Calculated properties

## gas-phase reaction e + TiCl₃I → TiCl₂I + Cl⁺ + 2e
PBE0-D3(BJ)//ωB97X-D3(BJ) results
remark: not checked against measurements
thermochemical reaction threshold ΔE(0 K): 16.78 eV

## gas-phase dissociative electron attachment e⁻ + BMe3(PH3) → BMe2(PH3)⁻ + CH3
PBE0-D3(BJ)//ωB97X-D3(BJ) results
remark: not checked against measurements
thermochemical reaction threshold ΔE(0 K): 3.09 eV

## the gas-phase dissociative ionization e⁻ + GeCl3(dmae) → GeCl2(dmae)⁺ + Cl + 2 e⁻, dmae: 2-dimethylaminoethoxo
r2SCAN-D4//ωB97X-D3(BJ) results
remark: not checked against measurements
thermochemical reaction threshold ΔE(0 K): 9.46 eV

## gas-phase reaction e + SiH(OSiH₃) → Si(OSiH₃) + H⁺ + 2e
PBE0-D3(BJ)//ωB97X-D3(BJ) results
remark: not checked against measurements
thermochemical reaction threshold ΔE(0 K): 16.62 eV